PbZrBr6, ultrathin sheet, in-plane εxx = εyy = +3%
functional: DFT (r2SCAN)
ionization energy: 7.44 eV

HfSSe, ultrathin sheet
functional: DFT (PBE)
ionization energy: 5.84 eV

Pb2SSe, ultrathin sheet, in-plane εxx = εyy = +1%
functional: HSE06@PBE
ionization energy: 4.66 eV

WMoO6, ultrathin sheet
functional: SCAN
remark: doubtful
ionization energy: 9.12 eV

W2SSe3, sheet
functional: DFT (PBEsol)
remark: doubtful
ionization energy: 5.43 eV

tungsten ditelluride, ultrathin sheet
functional: DFT (r2SCAN)
ionization energy: 4.81 eV

Zr4Se4TeS3, sheet
functional: DFT (r2SCAN)
remark: doubtful
ionization energy: 5.81 eV

HfZrS2Se2, sheet
functional: optB86b-vdW
ionization energy: 5.97 eV

lead(II) oxide, ultrathin sheet, in-plane εxx = εyy = +0.5%
functional: HSE06@PBE
ionization energy: 5.46 eV

ScInSe2Te, ultrathin sheet
functional: revPBE
remark: doubtful
ionization energy: 5.02 eV

titanium disulfide, ultrathin sheet, in the SnS2 lattice
functional: DFT (PBE)
ionization energy: 6.42 eV

BiSbTe3, ultrathin sheet, in-plane εxx = εyy = +3.2%
functional: PBEsol+D3(BJ)
ionization energy: 5.18 eV

lead sulfide, ultrathin sheet
functional: hybrid DFT (HSE06)
ionization energy: 4.68 eV

BiSbS3, ultrathin sheet
functional: HSE06@PBE
remark: doubtful
ionization energy: 6.36 eV

GeBi2SeTe3, ultrathin sheet
functional: hybrid DFT (HSE06)
remark: doubtful
ionization energy: 5.03 eV

AuCuO4Br2, ultrathin sheet
functional: LDA+U
ionization energy: 6.88 eV

GeS, sheet
functional: HSE06@PBE
ionization energy: 5.52 eV

WMoS2Se2, ultrathin sheet
functional: PW91
remark: doubtful
ionization energy: 5.38 eV

SnGeSSe3, sheet
functional: revPBE
remark: doubtful
ionization energy: 5.89 eV

BiAsSe2Te, ultrathin sheet
functional: DFT (PBE)
ionization energy: 5.62 eV

gallium(II) sulfide, ultrathin sheet, in the GaSe lattice
functional: DFT (r2SCAN)
ionization energy: 6.28 eV

SnMgO2, sheet, +3% uniaxial strain along a shortest lattice vector
functional: optB88-vdW
remark: doubtful
ionization energy: 3.96 eV

WMoS4, ultrathin sheet, in-plane εxx = εyy = -1.5%
functional: rev-vdW-DF2
ionization energy: 5.94 eV

ZrS2, sheet, -1.5% uniaxial strain along a shortest lattice vector
functional: DFT (PBE)
ionization energy: 6.36 eV

Hf2TiSnS8, ultrathin sheet
functional: SCAN
ionization energy: 6.64 eV

cadmium chloride, ultrathin sheet, in-plane εxx = εyy = +2%
functional: DFT (r2SCAN)
ionization energy: 8.44 eV

AlGa5Se6, ultrathin sheet
functional: DFT (PBEsol)
remark: doubtful
ionization energy: 5.79 eV

GeSSe, sheet, +1.5% biaxial strain in its plane
functional: DFT (PBEsol)
remark: doubtful
ionization energy: 6.14 eV

MoWSe4, ultrathin sheet
functional: WC
ionization energy: 5.12 eV

SnGeS2Se2, sheet, -1% uniaxial strain along a shortest lattice vector
functional: WC
ionization energy: 5.69 eV

InGaS2, ultrathin sheet, in the InGaSe2 lattice
functional: DFT (PBE)
ionization energy: 6.11 eV

Zr2SSe3, ultrathin sheet
functional: rev-vdW-DF2
ionization energy: 5.95 eV